Calculated properties

crystal; symmetry; functional; result
FeCuAg2F7; No. 15; r2SCAN+U; elastic constant C46 0.4 GPa
La4C2Br5; Immm; r2SCAN+rVV10; "elastic constant C11 79.0 GPa; elastic constant C12 37.4 GPa; elastic constant C13 4.3 GPa; elastic constant C22 84.0 GPa; elastic constant C23 10.4 GPa; elastic constant C33 75.8 GPa"
La4As2PTe; No. 10; r2SCAN+rVV10; elastic constant C46 21.4 GPa
Zr4C2SeS; No. 187; r²SCAN; "elastic constant C11 298 GPa; elastic constant C12 88.7 GPa; elastic constant C13 100 GPa; elastic constant C33 320 GPa; elastic constant C44 133 GPa"
KHgI3·H2O; No. 33; r2SCAN+rVV10; "elastic constant C11 22.0 GPa; elastic constant C12 8.0 GPa; elastic constant C13 11.0 GPa; elastic constant C22 21.4 GPa; elastic constant C23 9.1 GPa; elastic constant C33 17.3 GPa"
Ga4Pt2Ti3; No. 12; r²SCAN; "elastic constant C11 250 GPa; elastic constant C12 96.4 GPa; elastic constant C13 103 GPa; elastic constant C22 281 GPa; elastic constant C23 100 GPa; elastic constant C33 214 GPa"
RhSc2Si3; No. 8; r²SCAN; elastic constant C46 -7.2 GPa
beta-strontium cyanamide; No. 166; r²SCAN; "elastic constant C11 85.8 GPa; elastic constant C12 36.0 GPa; elastic constant C13 48.0 GPa; elastic constant C33 149 GPa; elastic constant C44 3.5 GPa; elastic constant C14 -2.2 GPa"
In2GeS; No. 122; r2SCAN+rVV10; "elastic constant C11 69.9 GPa; elastic constant C12 47.4 GPa; elastic constant C13 44.2 GPa; elastic constant C33 78.4 GPa; elastic constant C44 31.2 GPa; elastic constant C66 34.0 GPa"
Ti6Bi7BaO24; No. 1; r²SCAN; "elastic constant C24 -6.1 GPa; elastic constant C25 -0.4 GPa; elastic constant C26 4.5 GPa; elastic constant C34 -3.5 GPa; elastic constant C35 3.9 GPa; elastic constant C36 0.0 GPa"
Al2AuNb; No. 123; r²SCAN; "elastic constant C11 249 GPa; elastic constant C12 128 GPa; elastic constant C13 104 GPa; elastic constant C33 231 GPa; elastic constant C44 71.9 GPa; elastic constant C66 113 GPa"
bismuth tantalate; No. 8; r²SCAN; "elastic constant C11 123 GPa; elastic constant C12 85.5 GPa; elastic constant C13 62.2 GPa; elastic constant C22 244 GPa; elastic constant C23 42.2 GPa; elastic constant C33 189 GPa"